| crystal | symmetry | case | method | result |
|---|---|---|---|---|
| CGeSi | Imm2, No. 44 | -3% axial strain in the [100] direction | HSE06 hybrid DFT | calculated band-gap energy 0.0 eV |
| Al₂As₂InSb | Pm, No. 6 | - | r2SCAN meta-GGA | wavenumber of the lowest-lying optical phonon at the Brillouin zone centre (negative if imaginary) 32.62 cm-1 |